| formula | system | theory | result |
|---|---|---|---|
| (101) face of α-cristobalite SiO2 carrying 4.9 F per nm² and then 0.6 added HF per nm² | recoil ejection of SiF(OH) from the surface, outward normal recoil of the entire SiF(OH) group, E = 17.18 eV (2 Si-O bonds to the substrate, Si depth 1.47 Å from the topmost atom), 1.63 nm² lateral cell, 0 K, 1 trajectory, ejected fragment = kicked atoms + ligands carried along − any that split off | r2SCAN molecular dynamics | Δz(t = 7.5 fs) of the outgoing fragment 0.52 Å; Δz(t = 16.77 fs) of the outgoing fragment 1.07 Å; Δz(t = 26.88 fs) of the outgoing fragment 1.54 Å; Δz(t = 44.05 fs) of the outgoing fragment 2.01 Å; Δz(t = 74.57 fs) of the outgoing fragment 2.50 Å |
| clean Al(111) + 4.8 H/nm² | recoil ejection of AlH from the surface, kick along the outward normal to the group AlH as a whole, which has 3 Al-Al and 2 Al-H bonds to the surface and whose Al lies 1.49 Å below the highest atom, 0.83 nm² cell at 0 K, one trajectory after a recoil of 1.689 eV, the departing fragment being the kicked atoms with any ligands that hung on them, less any that have broken away | r2SCAN molecular dynamics | Δz(t = 16.19 fs) of the outgoing fragment 0.51 Å; Δz(t = 40.39 fs) of the outgoing fragment 1.03 Å; Δz(t = 79.67 fs) of the outgoing fragment 1.51 Å; Δz(t = 148.91 fs) of the outgoing fragment 2.00 Å |